DFT (r2SCAN) gives Mo1 Nb1 Si1 Ti1 (space group #99) an E_f of -0.40 eV/atom.

SevenNet-0 (machine-learned potential) gives Ba4N3F (space group Pm-3m) an E_f of -0.87 eV/atom.